We ran TPSS on K3MnO4 (space group I-42m) and found that its maximum spin magnetic moment on a single atom is 1.575 Bohr magnetons.
We ran DFT (r2SCAN) on CoAg2GeSe4 (space group Pmn2_1, No. 31) (remark: not the ground state) and found that its maximum spin magnetic moment on a single atom is 2.382 Bohr magnetons.
We ran r²SCAN-L on Al5Zn3Sr2 (space group P-4m2, No. 115) (-3% biaxial strain in the (110) plane) and found that its strain energy per atom is 15.46 meV/atom and its average in-plane normal stress (+ tensile, − compressive) is -3.878 GPa.
We ran DFT (LDA) on HfLi2Br6 (space group P-31m, No. 162) (remark: doubtful) and found that its electron effective mass m* is 2.11 m_e.
Measurements on Bi (phase not stated) find a band gap of 0.8 eV (monolayer, planar honeycomb bonded to SiC(0001), topologically nontrivial gap). We ran DFT (LDA) on Bi-IV (space group Cmce) (-2.25% biaxial strain in the (010) plane) and found that its calculated band gap is 0.00 eV.
When Ga2AlB2N5 (space group R3m) is calculated with SCAN, the cell volume per atom is 9.0 Å^3/atom.
When Al4CuNi (space group C2/m, No. 12) is calculated with MACE-MPA-0 (machine-learned potential) (remark: without LO-TO splitting), the highest Γ-point phonon frequency is 379 cm-1.
We ran rev-vdW-DF2 on InWOBr4 (space group C2/m, No. 12) and found that its cell volume per atom is 25.8 Å^3/atom.
We ran PET-OMAD-S (machine-learned potential) on zinc nitride (Zn3N2) (space group P6_3/mmc, No. 194) and found that its cell volume per atom is 11.5 Å^3/atom.
When Ni2Pd2CoMn (space group P2/m, No. 10) (-0.75% uniaxial strain along [010]) is calculated with DFT-PBEsol, the a is 4.414 Å, the lattice constant b is 2.631 Å, the unit cell dimension c is 6.333 Å, the volumetric mass density is 10.04 g cm⁻³, the mean nearest-neighbor separation is 2.523 Å and the min. Ni–1NN distance is 2.499 Å.
We ran LDA (VWN) on Ni2Cu (space group P-3m1) (+0.75% biaxial strain in the (0001) plane) and found that its total magnetic moment per atom is 0.29 μB per atom.
We ran DFT-PBEsol on Fe6MoTi5 (space group Immm, No. 71) and found that its cell volume per atom is 12.5 Å^3/atom.